Simulation summary

| crystal | case | method | remark | isotropic ⁶⁷Zn hyperfine coupling constant [MHz] | smallest-magnitude principal component of the zinc-67 hyperfine interaction [MHz] | intermediate-magnitude ⁶⁷Zn A-tensor principal component [MHz] | largest-magnitude principal value of the ⁶⁷Zn hyperfine tensor [MHz] |
|---|---|---|---|---|---|---|---|
| non-crystalline In–Ga–Zn oxide with [In]:[Ga]:[Zn] = 1:3:2 | Zn atom (neighbours O at 1.92, 1.96, 2.03 and 2.49 Å; nearest metal Ga at 2.82 Å; 1.78 Å from the defect) at an O vacancy (charge +1; the missing O was bonded to 1 In, 1 Ga and 2 Zn; nearest metals Ga at 1.6 Å, Zn at 1.8 Å, In at 2.6 Å, Zn at 2.8 Å and Ga at 3.4 Å) | HSE06 on r²SCAN geometries | not checked against measurements; a learned potential made the glass; the isotropic part lacks core polarization; this form is never the stable one in HSE06 | 82.2 | 76.5 | 78.0 | 92.2 |
| amorphous In-Zn-O with In:Zn = 1:5 | Zn atom (neighbours O at 1.91, 1.99, 2.04 and 2.18 Å; H at 1.73 Å; nearest metal Zn at 2.84 Å; 1.73 Å from the defect) at interstitial H (charge 0; as H on metal; nearest metals Zn at 1.7 Å, Zn at 1.8 Å, Zn at 2.9 Å, Zn at 3.2 Å and Zn at 3.2 Å) | LAK on r²SCAN geometries | a learned potential made the glass; the isotropic part lacks core polarization; this form is never the stable one in HSE06 | -22.6 | -6.0 | -24.7 | -37.0 |
| amorphous In-Ga-Zn oxide (In:Ga:Zn = 5:1:6) | Zn atom (neighbours O at 1.99, 1.99, 2.00 and 2.05 Å; H at 1.96 Å; nearest metal Ga at 2.77 Å; 1.96 Å from the defect) at an O vacancy holding two H (charge +1; as two H on metals; the missing O was bonded to 4 Zn; nearest metals Zn at 1.8 Å, Zn at 1.9 Å, Zn at 1.9 Å, Zn at 2.1 Å and Ga at 3.5 Å) | LAK on r²SCAN geometries | a learned potential made the glass; the structure isn't a minimum in HSE06; the isotropic part lacks core polarization; this form is never the stable one in HSE06 | -10.7 | -6.7 | -8.9 | -16.6 |
| InGaZnO4 in the amorphous state | Zn atom (neighbours O at 2.07, 2.08, 2.10 and 2.15 Å; H at 1.65 Å; nearest metal Zn at 2.74 Å; 1.65 Å from the defect) at an O vacancy holding one H (charge 0; as H on metal; the missing O was bonded to 1 In and 3 Zn; nearest metals In at 1.6 Å, Zn at 2.2 Å, Zn at 2.3 Å, Zn at 3.0 Å and In at 3.2 Å) | HSE06 on r²SCAN geometries | not checked against measurements; a learned potential made the glass; it may ionize in a larger cell; the isotropic part lacks core polarization; this form is never the stable one in HSE06 | 216 | 209 | 211 | 228 |